DFT results

## C8H10N14O4 (P-1), +1% biaxial strain in the (001) plane
r2SCAN+D3(BJ) results
remark: doubtful
electron band mass: 4.31 m₀

## Zr2Pt6B (Fm-3m)
GAM results
E_f: -0.64 eV atom⁻¹

## RbHSe (P2_1/m)
BEEF-vdW results
shear sound speed (polycrystalline): 1.297 km s⁻¹
θ_D from elastic constants: 135.9 K

## MnFe5Al4 (P4/mmm)
hybrid DFT (HSE06) results
magnetic moment: 1.26 μB/atom

## Ge2SnSiP4 (I-4)
hybrid DFT (HSE06) results
calculated bandgap energy: 0.00 eV

## HfCdMg2 (P4/mmm)
HSE12+SOC results
mean atomic volume: 21.0 Å³/atom

## Si8Ge3C3Sn2 (Pm)
DFT (r2SCAN) results
shortest bond length from Sn to its first coordination sphere: 2.205 angstrom
distance from Sn to its farthest first-shell neighbor: 2.608 angstrom

## Y3AlTe6 (R-3), at 4 GPa
DFT-PBEsol results
mean atomic volume: 28.2 Å³/atom

## Ni6Mn5Fe (C2/m)
MACE-MPA-0 (machine-learned potential) results
E_f: 0.00 eV atom⁻¹

## ZrVS2Se2 (P-3m1), +2% biaxial strain in the (0001) plane
DFT (LDA) results
magnetic moment: 0.17 μB/atom

## FeNbF6 (Fm-3m), at 3 GPa
DFT-PBEsol results
magnetic moment: 0.38 μB/atom

## CdZn3S3Se (Cm)
DFT-PBEsol results
mean atomic volume: 21.4 Å³/atom

## InAl4As4Sb (I-4m2), +1.6% biaxial strain in the (001) plane
hybrid DFT (HSE06) results
calculated direct band gap: 1.605 eV
strain-induced change in total energy: 3.973 meV per atom
average of the two in-plane principal stresses (tension taken as positive): 1.598 GPa

## In2GaAlN4 (P3m1)
DFT-PBEsol results
calculated direct band gap: 0.411 eV

## L12 PuPd3 (Pm-3m)
DFT (r2SCAN) results
remark: not the ground state
calculated bandgap energy: 0.00 eV
lab value: band gap = 0 eV (AuCu3 type, a metal, no gap)

## Fe2Ir2Pd3 (R3m), on the lattice of Fe2Co2Pd3
DFT (r2SCAN) results
magnetic moment: 1.08 μB/atom